Task: estimate the r2SCAN result for orthorhombic La3Ni2Si3 [Cmcm, orthorhombic].
Answer: resistivity–mean free path product along the worst axis 37.2 ×10⁻¹⁶ Ω m²

Task: estimate the r2SCAN result for RaRuTeO6 [P312].
Answer: V/N 16 Å3/atom

Q: What does r2SCAN give for monoclinic RhPdSb4 [P21/c, monoclinic]?
A: The CIELAB lightness L* is 82, the CIE 1976 a* coordinate is -1, the b* value is 2 and the CIELAB chroma C* is 3.

Task: estimate the r2SCAN result for monoclinic Y4RuZn [C2/c, monoclinic].
Answer: average volume of yttrium atoms by Bader partitioning 21.6 Å^3, average volume of ruthenium atoms by Bader partitioning 32.4 Å^3 and average volume of zinc atoms by Bader partitioning 38.8 Å^3

Task: estimate the r2SCAN result for SrLa5N6 [C2/m].
Answer: EFG V_zz (Sr) 1.12 ×10²¹ V/m², electric field gradient asymmetry η at the strontium nucleus 0.32, modulus of the strontium nuclear quadrupole coupling e²Qq/h 8.26 MHz and highest-frequency Sr NQR line 1.37 MHz

Q: What does r2SCAN give for trigonal ordered Hf0.75Zr0.25Zn2 [P3m1, trigonal]?
A: The EFG V_zz (Zr) is 0.66 ×10²¹ V/m², the electric field gradient asymmetry η at the zirconium nucleus is 0.00, the modulus of the zirconium nuclear quadrupole coupling e²Qq/h is 2.80 MHz and the highest-frequency Zr NQR line is 0.840 MHz.

Q: What does r2SCAN give for hexagonal SnNbS2 [P63/mmc, hexagonal]?
A: The Sn 5s electron count per atom (filled states) is 1.7, the centroid of the occupied Sn 5s PDOS (E_F = 0) is -6.59 eV, the Sn 5p electron count per atom (filled states) is 2.1, the Nb 4d electron count per atom (filled states) is 4.2, the S 3p electron count per atom (filled states) is 4.4 and the centroid of the occupied S 3p PDOS (E_F = 0) is -3.92 eV.

Q: What does r2SCAN give for CoPdPtAu [P4mm]?
A: The resistivity–mean free path product along the worst axis is 26.6 ×10⁻¹⁶ Ω m².

Task: estimate the r2SCAN+rVV10 result for monoclinic CdC6O4Cl2·3H2O [C2/c, monoclinic].
Answer: first-neighbor distance r(H–O) 0.97 Å, first-neighbor distance r(C–O) 1.25 Å, nearest-neighbour C–C distance 1.39 Å, first-neighbor distance r(C–Cl) 1.73 Å and first-neighbor distance r(Cd–O) 2.25 Å

Task: estimate the r2SCAN result for Li4P2O7 [C2/c].
Answer: average volume of lithium atoms by Bader partitioning 3.2 Å^3, average volume of phosphorus atoms by Bader partitioning 2.8 Å^3 and average volume of oxygen atoms by Bader partitioning 17.9 Å^3

Q: What does r2SCAN+U give for tetragonal Sr2MnSnO6 [P4/mmm, tetragonal]?
A: The Neel temperature is 22 K, the magnetic transition temperature (MFA) is 60 K, the θ_CW is -54 K, the magnon bandwidth is 14 meV and the maximum magnon velocity is 3.7 km s⁻¹.

Q: What does r2SCAN give for LaIrSn [Pnma]?
A: The La-5d N(E_F) per eV per La atom is 0.55, the La-4f N(E_F) per eV per La atom is 0.074, the Ir-5d N(E_F) per eV per Ir atom is 0.33, the Sn-5s N(E_F) per eV per Sn atom is 0.040 and the Sn-5p N(E_F) per eV per Sn atom is 0.41.